ωB97X-D3(BJ) gives Ir(hfac)(CO)2 + CH3OH → IrH(CH3O)(hfac)(CO)2 (gas phase, oxidative addition) (hfac: hexafluoroacetylacetonate) a Hirshfeld charge q_Ir in reactant 1 of 0.10 e, a length of the oxygen–hydrogen bond that reacts in the second reactant of 0.96 Å, a Mayer bond order of the second reactant's reacting oxygen–hydrogen bond of 0.98 and an oxygen partial charge in reactant 2 (Hirshfeld scheme) of -0.26 e.